Calculated properties

Calculations on an indium dopant on a hafnium site (InHf) in monoclinic HfO$_{2}$ (charge 0, spin 1/2, about C1 symmetry, nucleus: Hf with 7 O at 2.05 to 2.25 Å, 2.11 Å from the atom with the most spin) with HSE06 (remark: a lower, rearranged state exists) yield a Voronoi atomic spin population ρ of -0.007 electrons, a net p-electron spin within the atom's projector augmented-wave sphere of -0.001 electrons and an atomic d spin population ρ$_{d}$ (PAW sphere) of -0.008 electrons.
With PBEsol ΔSCF on r²SCAN+rVV10 geometries, we obtain for a Si atom (bonded to 2 Cl, and to O of the surface) of intact adsorbed SiCl2 on amorphous SiO2 with 4.1 OH per nm² (coverage 0.69 per nm²) (remark: not checked against measurements; one small patch, and a learned potential made the glass; the surface is metastable, as it has a lower form; at best metastable, as a reacted form is lower) a Si 2p3/2 binding energy shift relative to Si bonded to 2 Cl in gas-phase SiCl$_{2}$ of -1.40 eV.
Calculations on an O atom (bonded to 2 In; to 3 In without the defect; 2.92 Å from the defect) at an O vacancy (charge 0; the missing O was bonded to 1 In, 1 Ga and 1 Zn; nearest metals Ga at 1.5 Å, Zn at 1.8 Å, In at 1.8 Å, In at 3.4 Å and Zn at 3.4 Å) in amorphous InGaZnO4 (cooled at 3 K/ps) with HSE06 on r²SCAN geometries (remark: such values missed their lab check; a learned potential made the glass) yield a C_Q (e²qQ/h) of ¹⁷O of 4.06 MHz.
Calculations on an O atom (bonded to 2 Si at 1.64 to 1.66 Å and 1 In at 2.43 Å; 5.4 Å from the defect's centre; 3.0 Å into the amorphous SiO2 from the interface) at an O vacancy (charge 0; 1.3 Å into the amorphous InGaZnO4 from the interface) in a stack of amorphous InGaZnO$_{4}$ capped with amorphous SiO$_{2}$ with HSE06 ΔSCF (remark: atoms' shifts narrowly missed their lab check; one small model of the interface; includes a wider rearrangement of the stack; includes this model's interface dipole) yield a ΔE$_{B}$(O 1s) referenced to the average line position inside the a-InGaZnO$_{4}$ layer without the defect of 1.96 eV.